With GGA-PBEsol, we obtain for YHf2Zr (space group Pmm2) (+3.6% uniaxial strain along [001], other dimensions held) a calculated band gap of 0.00 eV.
Calculations on BiInGa2O6 (space group R-3) (R-3 order with 0% unlike pairs) with DFT-LDA (remark: doubtful: it includes the strain energy of another functional's geometry) yield an E$_{form}$ of -1.84 eV per atom.